When diamond-cubic Ge (Fd-3m) is calculated with DFT-PBEsol, the lattice constant a is 5.688 Å. When it is measured, a = 5.65 Å (single crystal, 300 K).

We ran r2SCAN+rVV10 on a sheet of MgZnI4 (P2/m) (2 layers) and found that its ionization energy is 6.54 eV.

We ran DFT-PBEsol on As substituting for Ge (next to 2 Si and 2 Sn) in SnSi3CGe3 (Pm) (8.33% As) and found that its density of states within about 0.4 eV of the Fermi level is 0.188 states/eV per atom.

We ran DFT-PBEsol on the (010) facet of lead tin selenide Pb5SnSe6 (C2/m) (6.4 Å thick layer) (remark: doubtful: the k-mesh, or the interpolation on it, may be too coarse) and found that its work function is 4.03 eV.